DFT results

formula & symmetry & case & method & remark & result \\
\hline
(110) Al3 Ni2 Pd1 surface & P4/mmm & 6.2-Å-thick slab & HSE03 & doubtful: it includes the strain energy of another functional's geometry & γ_surf 1.57 J/m2 \\
Ba1 Co2 Si2 & I4/mmm & gallium-for-silicon substitution, 1-in-10 replacement & PBEsol & - & ΔE_sub 0.76 eV \\
(110) Cu2 Ho1 In1 surface & Fm-3m & 4.6-Å-thick slab & PBEsol & - & total magnetic moment per atom 0.89 μ_B/atom \\
(101) As1 Ba1 Sc1 surface & P4/nmm & 15.9-Å-thick slab & HISS & doubtful: it includes the strain energy of another functional's geometry & γ_surf 0.87 J/m2 \\
(110) Ga2 N1 P1 surface & Pmc2_1 & 9.1-Å-thick slab & r²SCAN+D3(BJ)-ATM & - & calculated minimum direct band gap 1.884 eV \\
Ba2GaAl4Si3 & P-4m2 & neutral Al vacancy (site 3 of 3), 40-atom cell & PBEsol & - & DOS within ~0.4 eV of E_F 0.308 states/eV per atom \\
(001) N1 Sr1 surface & C2/m & 19.9-Å-thick slab & PBEsol & - & calculated electronic band gap 0.00 eV \\
SnZr2MoS8 & C2/m & neutral Zr vacancy, 24-atom cell & r2SCAN & - & average outward movement of the atoms coordinating the defect site 0.032 Å; maximum change in position of a host atom 0.362 Å \\
(001) Mo3 N1 Zn2 surface & P4_132 & 10.1-Å-thick slab & r2SCAN & - & E_vac − E_F 4.31 eV \\
Fe7Ni & I4/mmm & neutral Fe vacancy (site 1 of 3), 32-atom cell & r²SCAN+rVV10 & - & DOS within ~0.4 eV of E_F 0.544 states/eV per atom; spin polarization near E_F -52.11 %; net spin magnetic moment per cell 77.59 Bohr magnetons; largest atomic spin magnetic moment 2.997 Bohr magnetons \\
Si3 Y5 & I4/mcm & neutral silicon vacancy (10-fold site), 32-site supercell & r2SCAN & - & average outward movement of the atoms coordinating the defect site 0.074 Å; maximum change in position of a host atom 0.254 Å \\
Hf1 Te4 Ti1 & P2/m & - & rev-vdW-DF2 & - & DOS within ~0.4 eV of E_F 0.466 states/eV per atom \\